| Compound | Symmetry | System | Method | Result |
|---|---|---|---|---|
| monoclinic Ti<sub>8</sub>C<sub>3</sub>N<sub>4</sub> | C2/m | - | r2SCAN | lattice parameter a 8.526 Å; lattice constant b 8.538 Å; c-axis lattice parameter 6.026 Å |
| cubic Cr<sub>2</sub>Rh | Fd-3m | Ni atom occupying a Cr lattice site, site fraction 1/16 | r2SCAN | lattice parameter a 6.623 Å; mean dopant-site bond length (CN = 6) 2.353 Å; relative change in volume per atom -0.163 % |
| monoclinic Mg<sub>2</sub>Cd<sub>2</sub>HgTe<sub>5</sub> | Cm | I atom occupying a Te lattice site (next to 2 Hg and 2 Mg), site fraction 1/15 | r2SCAN | lattice parameter a 8.046 Å; lattice constant b 23.15 Å; c-axis lattice parameter 4.662 Å; mean dopant-site bond length (CN = 4) 3.087 Å; relative change in volume per atom 1.989 % |
| MnCo2Ga4 | P4/mmm | - | PBEsol | lattice parameter a 3.990 Å; c-axis lattice parameter 5.703 Å |
| Mn2Rh3Sb | P-3m1 | V substituting for Mn, 1 in 12 | PBEsol | lattice parameter a 4.341 Å; c-axis lattice parameter 5.365 Å; mean dopant-site bond length (CN = 14) 2.824 Å; relative change in volume per atom 0.119 % |
| WTiMo2Te8 (tungsten titanium molybdenum telluride) | P1, triclinic | - | r2SCAN+rVV10 | lattice parameter a 3.575 Å; lattice constant b 6.232 Å; c-axis lattice parameter 14.47 Å |
| monoclinic Ta<sub>7</sub>Mo | P2/m | Nb atom occupying a Ta lattice site (site 2 of 4), site fraction 1/28 | r2SCAN | lattice parameter a 2.857 Å; lattice constant b 9.243 Å; c-axis lattice parameter 5.454 Å; mean dopant-site bond length (CN = 8) 2.833 Å; relative change in volume per atom -0.020 % |
| tetragonal Ti<sub>2</sub>Pt | I4/mmm | Ag atom occupying a Pt lattice site, site fraction 1/9 | r2SCAN | lattice parameter a 3.143 Å; c-axis lattice parameter 9.695 Å; mean dopant-site bond length (CN = 8) 2.750 Å; relative change in volume per atom 0.653 % |